- interstitial Cu inside the layer in free-standing monolayer 2H-MoTe2: HSE (remark: such values missed their lab check) trap level Et − Ev (+/0) 0.51 eV, donor ionization energy (+/0) 1.06 eV, ε(+1/0) vs. vacuum -4.70 eV, acceptor ionization energy (0/-) 1.13 eV, trap depth Ec − Et (0/-) 0.44 eV, ε(0/-1) vs. vacuum -4.08 eV
- RhCl(PF₃)₂(ads) on H-precovered Rh(111) with an H areal density of 12.7 × 10^14 cm⁻², 1.57 nm² cell: optB88-vdW//rev-vdW-DF2 (remark: the same calculation in rev-vdW-DF2 missed its lab check on clean surfaces; it may split as it lands) shift in adsorption energy vs. the clean surface (positive if weaker) 0.36 eV
- [Sr(NH₃)(OH)(H₂O)₅]⁺(aq), pentagonal bipyramidal, singlet: B3LYP-D4/C-PCM with 12 explicit outer waters mean strontium–ammonia bond length 2.719 angstrom, average Sr–OH bond length 2.473 angstrom, average Sr–OH₂ bond length 2.652 angstrom, number of solute–outer water hydrogen bonds with the solute as donor 11, hydrogen-bond number NHB (donor: outer waters, acceptor: solute) 5
- O_i in a-InGaZnO₄ (quench rate 270 K/ps), at a site where it rests at charge 0 as a peroxide ion, with O bonded to In at 2.18 Å, In at 2.21 Å, and O bonded to In at 2.11 Å, Fermi level at the conduction band minimum, against ½O2: HISS (remark: a learned potential made the glass; not checked against measurements, and a related check on crystals missed; one site in one model) formation energy at charge 0 0.78 eV, formation energy at charge -2 -1.54 eV
- CNH2 adsorbed on Al/Sc-terminated Al3Sc(111): rev-vdW-DF2 q_Bader(ads) -1.64 e, adsorption-induced work function shift Δφ for a surface area of 1.16 nm² per adsorbate -0.42 eV, highest-frequency harmonic mode of the adsorbate 3433 cm^-1
- CHNH* → CH* + NH* reaction on nickel-terminated δ-Ni₂Si(100) (axes b < a < c): optB88-vdW//rev-vdW-DF2 (remark: the same calculation in rev-vdW-DF2 missed its lab check) activation energy (Ea) relative to the adsorbed reactant state 1.49 eV
- GaN, silicon-for-gallium substitution (SiGa), with the pure elements as reservoirs: rev-vdW-DF2 with HSE06 band edges (remark: not checked against measurements) ΔHf (EF = E_VBM + Eg/2) -1.77 eV, defect charge state q (EF at midgap) 1 e
- non-crystalline SiC hydrogenated to 42 at.% H (cell formula Si₄₀C₄₄H₆₀), reaction Si-C + H2O → Si-OH + H-C of one molecule with one Si-C bond, at one 1.88 Å bond picked as typical, with the attacked Si bonded to 4 C, and the leaving C to 2 H and 2 Si at angles of 107°, 108° and 111° to the bond, in the product: r2SCAN+rVV10 (remark: the glass is a bond-switching model) q_Bader(attacked Si) 2.85 e, QTAIM charge of the leaving C atom -0.70 e, net Bader charge on the reacting molecule's O -1.44 e, net Bader charge on the transferring H -0.02 e
- wurtzite-type AlN with yttrium substituted on 16.7% of the cation sites, (0001) film at 0% biaxial strain, one quasi-random Al40Y8N48 cell, uniform polarization reversal through the layered hexagonal structure: DFT-LDA (remark: the same calculation in r2SCAN+rVV10 missed its lab check; real films switch at far lower fields) forward-switching intrinsic Ec, from the steepest gradient of the energy–polarization path 31.3 MV/cm, Ec,int from the path's maximum slope, backward direction 30.9 MV/cm
- aqueous conversion of [In(HO2)3(H2O)3] (octahedral, singlet, ligand bound by 3 O, protonated at O ×3) to [In(HO2)3(H2O)4] (pentagonal bipyramidal, singlet, ligand bound by 3 O, protonated at O ×3), balanced by liquid water; ligand, in any protonation state: peroxide: ωB97M-V/SMD//B3LYP-D4 with 12 explicit outer waters and a learned potential's vibrations (remark: not checked against measurements; unsure by about 10 kJ/mol) standard Gibbs free energy change at 25 °C 9.0 kJ/mol
- gas-phase DEA reaction e⁻ + PtO → Pt + O⁻: CCSD(T)//ωB97X-D3(BJ) (remark: not checked against measurements; some of this molecule's thresholds have a large triples correction; includes a large, rough spin-orbit shift; a ground state's spin is unsure) thermochemical threshold Eth(0 K) 2.64 eV
- (0001) surface of β-Si₃N₄ carrying 6.0 fluorine atoms and 6.0 NH groups per nm², following HF adsorption to a coverage of 4.0 nm⁻², 1.50 nm² cell: r2SCAN+rVV10 (remark: a rebuilt layer, which a real surface needn't reach; from a provisional projection) mean ICOHP per F–Si bond, added F with 1 Si neighbours -8.82 eV, avg. F-Si bond order from ICOBI, added F on 1 Si 0.65